DFT results

MgCrO<sub>3</sub> (magnesium chromium oxide) (R-3, #148), gallium-for-chromium substitution, 1 in 8 by r2SCAN → substitutional energy 0.86 eV
Pu<sub>2</sub>O<sub>2</sub>S (P-3m1, #164), nitrogen-for-sulfur substitution, 1 in 6 by BEEF-vdW (remark: doubtful: it includes the strain energy of another functional's geometry) → substitutional energy 2.59 eV
LiInSe2 (I41/amd), Sb substituting for Se, 1 in 16 by HSE06 (remark: doubtful: it includes the strain energy of another functional's geometry) → substitutional energy 2.49 eV
In<sub>2</sub>AlPSb<sub>2</sub> (I-4m2, #119), germanium-for-aluminum substitution, 1 in 5 by r2SCAN+rVV10 (remark: doubtful) → substitutional energy 1.30 eV
delafossite CuInO<sub>2</sub>, rhodium-for-indium substitution, 1 in 7 by MACE-MPA-0 (machine-learned potential) → substitutional energy 2.29 eV
TaSn2SSe5 (P3m1), Sb substituting for Sn (next to 6 Se), 1 in 8 by rVV10 → substitutional energy 0.67 eV
Zn<sub>2</sub>Si<sub>2</sub>PAs<sub>3</sub> (C2, #5), sulfur-for-phosphorus substitution, 1 in 4 by r2SCAN → substitutional energy 0.81 eV
BaCaCdSb<sub>2</sub> (barium calcium cadmium antimonide) (Cmc2<sub>1</sub>, #36), mercury-for-cadmium substitution, 1 in 6 by r2SCAN → substitutional energy 0.36 eV
wurtz-kesterite Cu<sub>2</sub>ZnSiS<sub>4</sub>, cadmium-for-copper substitution (site 2 of 2), 1 in 8 by HSE06 → substitutional energy 2.14 eV
Sr<sub>2</sub>ZrPbO<sub>6</sub> (strontium zirconium lead oxide) (P2<sub>1</sub>/c, #14), lanthanum-for-zirconium substitution, 1 in 4 by MACE-MPA-0 (machine-learned potential) → substitutional energy 2.49 eV
Ti<sub>3</sub>Nb<sub>2</sub>VN<sub>6</sub> (titanium niobium vanadium nitride) (Pmm2, #25), antimony-for-niobium substitution (site 1 of 2), 1 in 8 by PBEsol → substitutional energy 6.09 eV
Ba2LaTi3O9 (P2/m), Hf substituting for Ti (site 2 of 2), 1 in 6 by r2SCAN (remark: doubtful) → substitutional energy -0.53 eV
Ba-Ag-Zn-Al compound Ba<sub>2</sub>AgZn<sub>4</sub>Al<sub>3</sub> (P-4m2, #115), lithium-for-silver substitution, 1 in 4 by HSE06 → substitutional energy -0.02 eV
Pt<sub>4</sub>S<sub>3</sub>Se<sub>3</sub>Te<sub>2</sub> (P1, #1), arsenic-for-tellurium substitution (site 1 of 2), 1 in 4 by r2SCAN+D3(BJ)+SOC (remark: doubtful: it includes the strain energy of another functional's geometry) → substitutional energy 0.19 eV
V6AlGe (Pm-3), Pb substituting for Ge, 1 in 4 by r2SCAN → substitutional energy 2.14 eV
Rh-Pt compound RhPt<sub>5</sub> (P4/mmm, #123), copper-for-platinum substitution (site 3 of 3), 1 in 45 by PBEsol → substitutional energy -0.20 eV
V-phase Sc<sub>2</sub>AlSi<sub>2</sub>, cadmium-for-aluminum substitution, 1 in 6 by PET-MAD-S 1.6 (machine-learned potential) → substitutional energy 0.53 eV
Ba-Ag-Ga-Al compound Ba<sub>2</sub>Ag<sub>4</sub>Ga<sub>3</sub>Al (C222, #21), indium-for-silver substitution (site 1 of 3), 1 in 12 by rev-vdW-DF2 (remark: doubtful: it includes the strain energy of another functional's geometry) → substitutional energy -0.48 eV
rock-salt KBr, sodium-for-potassium substitution, 1 in 16 by LAK → substitutional energy 0.54 eV
CaAuAl<sub>4</sub>Ge<sub>2</sub> (calcium gold aluminum germanide) (R-3m, #166), lead-for-aluminum substitution (next to 1 Au and 3 Ge), 1 in 16 by rev-vdW-DF2 (remark: doubtful: it includes the strain energy of another functional's geometry) → substitutional energy 1.37 eV
Zr<sub>3</sub>O (zirconium oxide) (P6<sub>3</sub>22, #182), selenium-for-oxygen substitution, 1 in 6 by PBEsol → substitutional energy 4.30 eV
C15 TiCo<sub>2</sub> (Fd-3m, #227), beryllium-for-cobalt substitution, 1 in 16 by r2SCAN → substitutional energy -0.61 eV
Sc<sub>2</sub>Rh<sub>5</sub>B<sub>2</sub>Si (P4/mbm, #127), gallium-for-boron substitution, 1 in 8 by r2SCAN+SOC (remark: doubtful: it includes the strain energy of another functional's geometry) → substitutional energy 0.96 eV
NbW<sub>2</sub>MoS<sub>8</sub> (niobium tungsten molybdenum sulfide) (Imm2, #44), gallium-for-tungsten substitution, 1 in 4 by PET-OMat-S (machine-learned potential) (remark: doubtful: it includes the strain energy of another functional's geometry) → substitutional energy 3.86 eV